First-principles data

Y2IrB10 in Pbam by r2SCAN => field gradient Vzz (Ir) -6.66 ×10²¹ V/m², field gradient's asymmetry (Ir) 0.17, quadrupole coupling size (Ir) 131 MHz, highest NQR line (Ir) 66.1 MHz
La₂IrPt in No. 38 by r2SCAN => field gradient Vzz (Ir) 10.2 ×10²¹ V/m², field gradient's asymmetry (Ir) 0.01, quadrupole coupling size (Ir) 201 MHz, highest NQR line (Ir) 100 MHz, field gradient Vzz (Pt) 18.4 ×10²¹ V/m², field gradient's asymmetry (Pt) 0.31
IrPd₃B₂ in No. 12 by r2SCAN => field gradient Vzz (Ir) -24.0 ×10²¹ V/m², field gradient's asymmetry (Ir) 0.44, quadrupole coupling size (Ir) 474 MHz, highest NQR line (Ir) 245 MHz
SrIr₂GeSi in No. 107 by r2SCAN => field gradient Vzz (Ir) -5.07 ×10²¹ V/m², field gradient's asymmetry (Ir) 0.46
Ti₄Nb₄Ir in No. 139 by r2SCAN => field gradient Vzz (Ir) 25.2 ×10²¹ V/m², field gradient's asymmetry (Ir) 0.00, quadrupole coupling size (Ir) 497 MHz, highest NQR line (Ir) 248 MHz
Hg₂SnI₂ in No. 65 by r2SCAN+rVV10 => field gradient Vzz (Hg) -28.5 ×10²¹ V/m², field gradient's asymmetry (Hg) 0.11, quadrupole coupling size (Hg) 266 MHz, highest NQR line (Hg) 133 MHz
KHgSb in P63/mmc by r2SCAN+rVV10 => field gradient Vzz (Hg) 44.6 ×10²¹ V/m², field gradient's asymmetry (Hg) 0.00
Ba₃IrC₄ in No. 12 by r2SCAN => field gradient Vzz (Ir) -77.7 ×10²¹ V/m², field gradient's asymmetry (Ir) 0.09, quadrupole coupling size (Ir) 1534 MHz, highest NQR line (Ir) 768 MHz
BaLaAuS₃ in No. 63 by r2SCAN+rVV10 => field gradient Vzz (Au) -12.6 ×10²¹ V/m², field gradient's asymmetry (Au) 0.72, quadrupole coupling size (Au) 167 MHz, highest NQR line (Au) 90.6 MHz
C₁₄H₁₀HgN₆S₂ in No. 15 by r2SCAN+rVV10 => field gradient Vzz (Hg) -32.6 ×10²¹ V/m², field gradient's asymmetry (Hg) 0.89, quadrupole coupling size (Hg) 305 MHz, highest NQR line (Hg) 172 MHz
NbPt₂Cu in No. 59 by r2SCAN => field gradient Vzz (Pt) 5.78 ×10²¹ V/m², field gradient's asymmetry (Pt) 0.32
Gd₂Au₂Sn in No. 127 by r2SCAN => field gradient Vzz (Au) -14.0 ×10²¹ V/m², field gradient's asymmetry (Au) 1
Hf₂TiNiIr₂Al₃ in No. 38 by r2SCAN => field gradient Vzz (Hf) 18.2 ×10²¹ V/m², field gradient's asymmetry (Hf) 0.28, quadrupole coupling size (Hf) 1485 MHz, highest NQR line (Hf) 316 MHz
MgOsF₆ in No. 148 by r2SCAN => field gradient Vzz (Os) 45.4 ×10²¹ V/m², field gradient's asymmetry (Os) 0.14
YMg₄Pt₂ in No. 136 by r2SCAN => field gradient Vzz (Pt) 13.0 ×10²¹ V/m², field gradient's asymmetry (Pt) 0.58
SrPtAuGa₂ in No. 129 by r2SCAN => field gradient Vzz (Pt) -2.92 ×10²¹ V/m², field gradient's asymmetry (Pt) 0.00